| Crystal | Case | Method | Remark | XPS chemical shift of Co 2p3/2 from the substrate component [eV] |
|---|---|---|---|---|
| clean Si-Co-Si trilayer-terminated CoSi₂(111) | surface Co atom (bonded to 7 Si, and to Mo of the adsorbate; 0.6 Å below the adsorbate-free surface's top heavy atom) beside reacted Mo(CO)6 (split into C5MoO5 (on Co and Si) and CO (on Co)), adsorption density 0.91 nm⁻² | PBEsol ΔSCF on r2SCAN+rVV10 geometries | its lab check passed, but had no case like this; other products may be lower | -0.19 |
| clean Co(0001) surface | surface Co atom (bonded to 9 Co, and to Al of the adsorbate; level with the adsorbate-free surface's top heavy atom; one of 3 alike) beside reacted AlMe2Cl (split into CH3Al (on Co), CH3 (on Co) and Cl (on Co)), adsorption density 1.19 nm⁻² | PBEsol ΔSCF on r2SCAN+rVV10 geometries | its lab check passed, but had no case like this; other products may be lower; about the mean of a spin-split line | -0.16 |